DFT results

PW91 run on MgCuZn2 intermetallic (Fm-3m, #225) finished: density of states within about 0.2 eV of the Fermi level = 0.233 states/eV per atom, mean Fermi velocity = 12.40 10⁵ m/s